Computed values

With GAM, we obtain for BeCdHgTe$_3$ [No. 44] a calculated E$_g$ of 0.4 eV.